Calculated properties

r2SCAN meta-GGA run on CaMgF4 (P21/c) finished: electronic permittivity = 2.07, lowest optical vibration at Γ = 68 cm⁻¹, highest vibration at Γ, with the longitudinal shift = 583 cm⁻¹
r²SCAN, with independent particles run on Ti2In2N (P-3m1) finished: film's extinction coefficient k at 193 nm = 2.03, film's refractive index n at 193 nm = 0.80
HSE06 hybrid DFT run on SnGe4Te4Se (R3m) finished: computed least direct gap = 0.87 eV
r2SCAN meta-GGA run on Mo4GaAlC2 (P-6m2), (0001) surface finished: surface energy = 2.4 J/m2
r2SCAN meta-GGA run on AgOF (P-1) finished: density = 5.28 g/cm³, energy above competing phases = 48 meV/atom, cohesive energy = 2.93 eV/atom
r²SCAN+rVV10 run on RaS (Fm-3m) finished: magnetic moment = 0.0 μB/atom
derived from AMSET without the carriers' screening of phonons (r²SCAN's bands fitted to HSE06's, with spin-orbit coupling), and from the phonons' Boltzmann equation (r²SCAN) run on Ga3O3(AsO4) (R3m) finished: peak figure of merit with electrons at 900 K for the lattice scaled from 300 K = 0.119
strained cells' levels (r²SCAN, without spin-orbit coupling) run on Nb2SiTe4 (P-1) finished: holes' deformation potential = 1.6 eV